formula  symmetry  system  experimental value  theory  calculated lowest direct band-gap energy E_dir [eV]
Li₂CdSnS₄  #121  under biaxial strain of +3% in the (001) plane, other dimensions fixed  unstrained Li2CdSnS4 (orthorhombic, Pmn21): band gap 3.26 eV  HSE06  2.766
calcium titanate  #148  -  CaTiO3 (orthorhombic perovskite, Pnma): smallest direct gap 3.5 eV (Gamma-Gamma, approximate)  TM  3.737